First-principles data

| compound | symmetry | theory | result | experimental value |
|---|---|---|---|---|
| K2Te | Fm-3m | r2SCAN+rVV10 | density 2.55 g/cc; formation energy with respect to competing phases -159 meV per atom; cohesive energy E_c 2.65 eV/atom | density = 2.52 g/cm³ (fluorite, pycnometric), cohesive energy = 2.52 eV per atom (heats of formation) |
| CaYbIn4 | P-6m2 | r²SCAN | density 6.99 g/cc; formation energy with respect to competing phases 2 meV per atom; cohesive energy E_c 2.87 eV/atom; D(E_F) 0.21 per eV per atom | - |
| GeBrCl4 | P-3 | optB86b-vdW | density 2.28 g/cc; formation energy with respect to competing phases 72 meV per atom | - |
| Co3Ge2Si | P6/mmm | r2SCAN+rVV10 | density 7.44 g/cc; formation energy with respect to competing phases 144 meV per atom; cohesive energy E_c 4.76 eV/atom; D(E_F) 0.33 per eV per atom | - |
| SrLaPt2Sb2 | P-3m1 | r²SCAN | density 8.99 g/cc; formation energy with respect to competing phases -9 meV per atom; cohesive energy E_c 4.92 eV/atom; D(E_F) 0.23 per eV per atom | - |
| KNaCa2(BO3)2 | P-6 | r²SCAN | density 2.75 g/cc; formation energy with respect to competing phases 29 meV per atom; cohesive energy E_c 5.70 eV/atom | - |
| Ta7O15 | I-4m2 | r2SCAN+rVV10 | density 9.14 g/cc; formation energy with respect to competing phases 99 meV per atom; cohesive energy E_c 7.50 eV/atom; D(E_F) 0.14 per eV per atom | - |
| LaAu2Al | Fm-3m | r²SCAN | density 10.55 g/cc; cohesive energy E_c 4.23 eV/atom; D(E_F) 0.434 per eV per atom | - |